First-principles data

With r²SCAN, we obtain for Ta3NbMn4 (Pmmm) a Drude plasma frequency of 4.77 eV, a Fermi-surface rms average of v_F of 7.29 ×10⁵ m/s, a λ × ρ_0 of 15.9 ×10⁻¹⁶ Ω m², a lowest free-carrier plasma energy of 4.74 eV, a maximum plasma frequency of 4.80 eV and an electrical resistivity times electron mean free path (ρ·λ) for transport along the best axis of 15.8 ×10⁻¹⁶ Ω m².
With r²SCAN, we obtain for NiSrSi₃ (I4mm) an EFG V_zz (Sr) of 2.48 ×10²¹ V/m², an asymmetry parameter η of the Sr EFG tensor of 0.00, an abs(C_Q) for Sr of 18.3 MHz, a highest nuclear quadrupole resonance frequency of strontium of 3.05 MHz, an EFG V_zz (Ni) of -1.69 ×10²¹ V/m² and an asymmetry parameter η of the Ni EFG tensor of 0.00.